{"formula": "SiO₂-on-Si₃N₄ structure", "case": "N atom (bonded to 3 Si at 1.71 to 2.06 Å; 3.2 Å from the defect's centre; 3.2 Å into the amorphous Si3N4 from the interface) at an O vacancy (charge -1; spin moment 1 μB; 0.3 Å into the amorphous Si3N4 from the interface) in a stack", "xc": "r2SCAN ΔSCF on HSE06 geometries", "remark": "atoms' shifts narrowly missed their lab check; one small model of the interface; the mean of any spin-split line; the carrier is trapped on other atoms nearby", "N 1s BE shift (reference: mean peak position inside the amorphous Si₃N₄, defect absent) [eV]": -1.11}
{"formula": "Si0.5Ge0.5(100)-(2×1), with one H on each dimer atom", "case": "N atom (bonded to H, and to Si of the surface) of intact adsorbed NH, coverage 0.82 per nm²", "xc": "r2SCAN ΔSCF on r2SCAN+rVV10 geometries", "remark": "not checked against measurements; one random arrangement of the alloy; at best metastable, as a reacted form is lower; a bond of the surface opens", "EB(N 1s) − EB(N 1s of N bonded to 3 H in gas-phase NH₃) [eV]": -4.95, "initial-state contribution to the N 1s core-level shift relative to N bonded to 3 H in gas-phase NH₃ [eV]": -0.53, "final-state contribution to the N 1s core-level shift relative to N bonded to 3 H in gas-phase NH₃ [eV]": -4.42}
{"formula": "hydroxylated anatase TiO₂ (001) facet with 4.7 singly coordinated OH groups per nm²", "case": "N atom (in C4H13N2Si; bonded to 2 C and Si) of the adsorbed product of the step O-H* + SiH(NMe2)3 → O-SiH(NMe2)2* + HNMe2, surface coverage 0.78 nm⁻²", "xc": "PBEsol ΔSCF on r2SCAN+rVV10 geometries", "remark": "not checked against measurements; the real surface's full reconstruction is left out; the product may have lower forms", "N 1s core-level shift relative to N bonded to 2 C and Si in gas-phase SiH(NMe2)3 [eV]": 0.12}
{"formula": "clean β-Ga₂O₃(010) slab", "case": "N atom (bonded to 2 C and Hf, and to Ga of the surface; N-C 1.47 to 1.48 Å, N-Hf 2.52 Å, N-surface Ga 1.94 Å; one of 2 alike) of intact adsorbed Hf(NMe2)4, surface coverage 0.73 nm⁻²", "xc": "PBEsol ΔSCF on r2SCAN+rVV10 geometries", "remark": "not checked against measurements; the surface is metastable, as it has a lower form; partly dissociated, with a bond stretched by over 18%; a bond of the surface opens", "N 1s binding energy minus that of N bonded to 2 C and one Hf in Hf(NMe2)4 gas [eV]": 1.45}